When the gas-phase dissociative ionization e⁻ + SiHFI2 → SiHFI⁺ + I + 2 e⁻ is calculated with CCSD(T)//ωB97X-D3(BJ) (remark: not checked against measurements), the thermochemical threshold energy at 0 K is 10.81 eV.
We ran r2SCAN-D4//ωB97X-D3(BJ) on the gas-phase reaction e + GaF2Br → GaFBr + F⁺ + 2e (remark: not checked against measurements) and found that its thermochemical threshold energy at 0 K is 22.57 eV.
When the gas-phase ion-pair formation e⁻ + RhCp(CO)(CNMe) → RhCp(CO)⁺ + CNMe⁻ (as loosely held pieces) + e⁻ (CNMe: methyl isocyanide) is calculated with B2GP-PLYP-D3(BJ)//ωB97X-D3(BJ) (remark: not checked against measurements), the thermochemical threshold energy at 0 K is 9.64 eV.
We ran r2SCAN-D4//ωB97X-D3(BJ) on the gas-phase dissociative ionization e⁻ + AlClI → AlI⁺ + Cl + 2 e⁻ (remark: not checked against measurements) and found that its thermochemical threshold energy at 0 K is 11.91 eV.
We ran r2SCAN-D4//ωB97X-D3(BJ) on the gas-phase ion-pair formation e⁻ + SiMe(OEt)2 → SiMe(OEt)⁺ + OEt⁻ + e⁻ (remark: not checked against measurements) and found that its thermochemical threshold energy at 0 K is 9.42 eV.
We ran B2GP-PLYP-D3(BJ)//ωB97X-D3(BJ) on the gas-phase dissociative electron attachment e⁻ + MoCpH(CO) → MoCpH⁻ + CO (remark: not checked against measurements) and found that its thermochemical threshold energy at 0 K is 1.30 eV.
When the formation of the GeBr⁺/Cl⁻ ion pair in electron collisions with free GeClBr molecules is calculated with B2GP-PLYP-D3(BJ)//ωB97X-D3(BJ) (remark: not checked against measurements), the thermochemical threshold energy at 0 K is 7.74 eV.
When the gas-phase dissociative electron attachment e⁻ + Zr(OtBu) → Zr + OtBu⁻ is calculated with ωB97M-V//ωB97X-D3(BJ) (remark: not checked against measurements; an atom's spin-orbit lowering may be too small), the thermochemical threshold energy at 0 K is 3.11 eV.
When the gas-phase dissociative electron attachment e⁻ + Zr(iPr)Cl3 → Zr(iPr)Cl2⁻ (rearranged) + Cl is calculated with ωB97M-V//ωB97X-D3(BJ) (remark: not checked against measurements; a ground state's spin is unsure; spin-contaminated), the thermochemical threshold energy at 0 K is 4.13 eV.
When the gas-phase DEA pathway of SiF3(NH2) with SiF3⁻ as the ionic fragment and NH2 as the neutral fragment is calculated with B2GP-PLYP-D3(BJ)//ωB97X-D3(BJ) (remark: not checked against measurements), the thermochemical threshold energy at 0 K is 2.72 eV.
When the gas-phase ion-pair formation e⁻ + Si(nBu)F2 → SiF2⁻ + nBu⁺ (rearranged) + e⁻ is calculated with r2SCAN-D4//ωB97X-D3(BJ) (remark: not checked against measurements), the thermochemical threshold energy at 0 K is 8.37 eV.
When the gas-phase dissociative ionization e⁻ + GeH3Cl → GeH3⁺ + Cl + 2 e⁻ is calculated with CCSD(T)//ωB97X-D3(BJ) (remark: not checked against measurements), the thermochemical threshold energy at 0 K is 12.05 eV.